Simulation summary

FeB-type titanium monosilicide in Pnma, #62, (110) surface, 9.5 Å film
functional: HSE06
remark: doubtful: it includes the strain energy of another functional's geometry
surface energy: 1.97 J/m2

TiTe2 in P63mc
functional: HSE06+D3(BJ)
remark: doubtful: it includes the strain energy of another functional's geometry
formation energy: -0.79 eV/atom
measured: TiTe2 (P-3m1): formation enthalpy -50.9 kcal/mol

triclinic RbNbI4Cl2 in P-1, #2
functional: AM05
remark: doubtful: it includes the strain energy of another functional's geometry
formation energy: -0.99 eV/atom

AgSn4Sb5 in I4/mmm, (110) surface, 12.0 Å film
functional: HSE06
remark: doubtful: it includes the strain energy of another functional's geometry
surface energy: 0.23 J/m2